{"formula": "a free-standing (010) film of 6 cation layers cut from monoclinic (P21/c) ZrO2", "case": "with 4 H2O taken up on each face per 27 Å² cell", "xc": "HSE06 on r2SCAN+rVV10 geometries", "remark": "this method missed its lab check; some molecules are loosely bound and turn easily; sensitive to the arrangement of H; the k-mesh can miss a band edge", "ionization energy from the bulk VBM averaged over both surfaces [eV]": 7.63}
{"formula": "a free-standing (010) film of 8 cation layers cut from non-polar orthorhombic (Pbcn) HfO2", "case": "indexed on a 4.9 × 5.7 × 5.2 Å cell, bare", "xc": "r2SCAN+rVV10", "remark": "not checked against measurements; the k-mesh can miss a band edge", "average ionization potential of the two surfaces [eV]": 7.30, "electron affinity referenced to the mean vacuum level of the two surfaces [eV]": 2.64, "computed bandgap (counting any surface states) [eV]": 4.66}